Calculated properties

Calculations on C13H11N3O5 (P2_1) with HSE06 yield a computed band gap of 3.3 eV.
With r²SCAN, we obtain for Nb3VSe6 (P6_322) a G-modulus of 62.3 GPa, an E of 149 GPa, a lateral contraction ratio ν of 0.19, a calculated density of 6.56 g/cc, a bulk modulus B of 80.3 GPa and a universal anisotropy of 0.08.
With r²SCAN, we obtain for La13Gd3O24 (P1) an E_VBM − E_VBM(opposite spin) of 0.04 eV and an energy of the other spin channel's band edge above the conduction band minimum of 0.00 eV.
Calculations on LiFeW2O8 (C2/c) with r2SCAN+U shifted to the HSE06 gap yield a refractive index in the long-wavelength limit of 2.23, an ε_inf of 4.97, a RI at 589 nm of 2.31, a long-wavelength refractive-index anisotropy of 0.134, a Δn at 589 nm of 0.155 and an Abbe number (ν_d) of 19.